Simulation summary

tetragonal YPd2Ge2 (I4/mmm, No. 139), +1% strain applied along the [100] axis / DFT (r2SCAN) / density of states within about 0.2 eV of the Fermi energy: 0.466 states/eV per atom / E_strain: 0.534 meV atom⁻¹ / uniaxial tensile stress (negative in compression): 1.168 GPa
orthorhombic CuZnAs (Cmcm, No. 63) / optPBE-vdW / density of states within about 0.2 eV of the Fermi energy: 0.355 states/eV per atom
monoclinic NbW3Al4 (Pm, No. 6), constrained to the Ti3NbAl4 lattice / DFT (PBEsol) / density of states within about 0.2 eV of the Fermi energy: 0.540 states/eV per atom
ScRhAgAu (Pmmm) / HSEsol / density of states within about 0.2 eV of the Fermi energy: 0.112 states/eV per atom
MnGa (P213) / r2SCAN+rVV10 / density of states within about 0.2 eV of the Fermi energy: 0.536 states/eV per atom / spin polarization around the Fermi energy: -67.36 % / max. atomic spin moment ms: 3.364 Bohr magnetons
cubic VIr2Ga (Fm-3m, No. 225) / DFT (r2SCAN) (remark: doubtful) / density of states within about 0.2 eV of the Fermi energy: 0.919 states/eV per atom
tetragonal YRhGe3 (I4mm, No. 107) / hybrid DFT (HSE06) / density of states within about 0.2 eV of the Fermi energy: 0.224 states/eV per atom / Hill-averaged shear modulus GH: 45.61 GPa / Young's modulus E in the Hill approximation: 120.5 GPa / C11: 181.2 GPa / C12: 67.62 GPa / C13: 82.42 GPa
tetragonal CaSc2Pt3 (P4/mmm, No. 123) / OFR2 / density of states within about 0.2 eV of the Fermi energy: 0.544 states/eV per atom
AuPt (Pmmn) / DFT-LDA / density of states within about 0.2 eV of the Fermi energy: 0.977 states/eV per atom / average electron speed at the Fermi level: 3.630 10⁵ m/s
monoclinic AuSnIn2 (Pm, No. 6), constrained to the AuAgIn2 lattice / DFT (PBEsol) (remark: doubtful: it relaxed to a cell whose proportions differ from the given one's by over 8%) / density of states within about 0.2 eV of the Fermi energy: 0.352 states/eV per atom / average electron speed at the Fermi level: 10.45 10⁵ m/s / free-carrier plasma energy averaged over all directions: 8.472 eV / ⟨ρλ⟩ (orientational average): 8.587 10⁻¹⁶ Ω m²
rhombohedral Sn2GePb2 (R-3m, No. 166) / DFT (r2SCAN) / density of states within about 0.2 eV of the Fermi energy: 0.190 states/eV per atom
trigonal Fe2Si (P-3m1, No. 164) / AM05 / density of states within about 0.2 eV of the Fermi energy: 0.631 states/eV per atom / spin polarization around the Fermi energy: 42.18 % / max. atomic spin moment ms: 2.553 Bohr magnetons